Computed values

According to RPBE, delta-SnAu has a cell parameter a of 4.4598 Å and a lattice constant c of 5.7232 Å. In the lab, SnAu (P63/mmc) shows a = 4.32 Å (NiAs type).
At the r²SCAN+rVV10 level, Rh on Zn(0001) in pseudomorphic registry (2 monolayers) shows a work function, φ of 5.48 eV, a minimum interatomic distance between the first monolayer and substrate Zn of 2.64 Å, a q$_{Bader}$ per atom (first layer) of -0.12 e, an unsigned Hirshfeld spin moment per atom in the outermost layer of 0.34 μB and a top-layer d-band center, ε$_{d}$ − E$_{F}$ of -2.05 eV.
According to r²SCAN+rVV10, an antiparallel bilayer of PtS2 on HfS2 midway between AbC AcB and AbC BaC stacking (sites lettered from the bottom, anions in capitals, strained to a common lattice) (remark: not checked against measurements) has a total energy relative to the AbC AcB stacking of 20.00 meV per unit cell, an interlayer separation measured between the facing planes of atoms of 3.138 Å and a potential step ΔV (upper minus lower vacuum) of -57.6 mV.
According to PBEsol on HSE06 geometries, the indium vacancy ($\mathrm{V_{In}}$) in bixbyite In$_{2}$O$_{3}$ (charge 0, spin 1/2, on the In site with 6 O at a mean 2.19 Å, about C2 symmetry, nucleus: In with 6 O at 2.10 to 2.31 Å, 4.47 Å from the atom with the most spin, mean of 2 alike) has a C$_{Q}$(¹¹⁵In) of 176 MHz and a N↑ − N↓ in the atom's Voronoi cell of 0.000 electrons.
According to ωB97M-V//ωB97X-D3(BJ), the gas-phase dissociative ionization e⁻ + SiCl3(NHtBu) → SiCl2(NHtBu) + Cl⁺ + 2 e⁻ (remark: not checked against measurements) has a thermodynamic energy threshold E$_{thr}$ at 0 K of 17.83 eV.
According to HSE06 hybrid DFT, an aluminum-vacancy complex ($\mathrm{Al_{Si}}$–$\mathrm{V_{Si}}$) in diamond cubic Si (charge -1, spin 1, about D3d symmetry, nucleus: Si with 3 Si at 2.35 to 2.41 Å and 1 Al at 2.76 Å, with the most spin, mean of 6 alike) (remark: the ground state is unsure; the isotropic part lacks core polarization) has an A$_{iso}$(²⁹Si) of -87.9 MHz and a ²⁹Si dipolar hyperfine coupling T (A∥ = a$_{iso}$ + 2T) of -10.6 MHz.
According to HSE06 on r²SCAN geometries, a Zn atom (bonded to 4 O; 3.54 Å from the defect) at an O vacancy (charge 0; the missing O was bonded to 2 In and 2 Zn; nearest metals Zn at 1.7 Å, In at 2.0 Å, Zn at 2.3 Å, In at 2.5 Å and In at 3.2 Å) in non-crystalline In–Ga–Zn oxide with [In]:[Ga]:[Zn] = 3:1:2 (remark: such values missed their lab check; a learned potential made the glass; it may ionize in a larger cell) has a QCC C_Q for Zn-67 of 21.5 MHz.
At the transition-state theory on optB88-vdW//r²SCAN+rVV10 level, the reaction RuO2(μ-O)2* + H2 → (RuO2(μ-O)2·H2)* (with its H-H bond parted) on amorphous Si3N4 with 4.3 NH2 and 4.3 NH per nm², carrying the product of RuO4 → RuO4* (with new covalent bonds) (1.16 nm² cell, gas at 10 Pa) (remark: not checked against measurements; a spin crossing wasn't calculated; its edge-sharing tetrahedra may be unusually reactive; one patch of a glass that a learned potential made; the precursor's own reaction is doubtful; the slab has a lower form) shows a log10 of net reaction events per site per second at 150 °C, disregarding competing reactions of -4.0, a log10 of net reaction events per site per second at 250 °C, disregarding competing reactions of -2.8, a log10 of net reaction events per site per second at 350 °C, disregarding competing reactions of -1.9 and a log10 of net reaction events per site per second at 450 °C, disregarding competing reactions of -1.3.